formula & case & theory & remark & result \\
\hline
isolated neutral Cl–Cr atom pair & lowest electronic state found, unrestricted calculation & scalar-relativistic r²SCAN & - & expectation value of S² (0.5 Å apart) 0.75; expectation value of S² (0.6 Å apart) 0.76; expectation value of S² (0.7 Å apart) 0.75; expectation value of S² (0.8 Å apart) 3.76; expectation value of S² (0.9 Å apart) 3.76; expectation value of S² (1 Å apart) 3.76 \\
C6H6(ad) → cyclo-CCHCHCHCHCH(ad) + H(ad) on cobalt (0001) & - & r²SCAN+rVV10//rev-vdW-DF2 & the same calculation in rev-vdW-DF2 missed its lab check & activation barrier from the adsorbed reactant 0.99 eV; energy of the transition state relative to the gas-phase reactant -0.62 eV \\